First-principles data

Calculations on BaSnGeO5 [C2/c, no. 15] with r²SCAN yield a V_zz(Ba) of 17.7 ×10²¹ V/m², a η_Q(Ba) of 0.45, a Ba quadrupolar coupling magnitude of 101 MHz, a maximum barium nuclear quadrupole resonance (NQR) frequency of 52.1 MHz, a V_zz(Sn) of -19.1 ×10²¹ V/m² and a η_Q(Sn) of 0.57.
Calculations on ScRh2Sn [P4/mmm] with r²SCAN yield a V_zz(Sc) of -1.04 ×10²¹ V/m², a η_Q(Sc) of 0.00, a Sc quadrupolar coupling magnitude of 5.56 MHz, a maximum scandium nuclear quadrupole resonance (NQR) frequency of 1.19 MHz, a V_zz(Rh) of -2.05 ×10²¹ V/m² and a η_Q(Rh) of 0.17.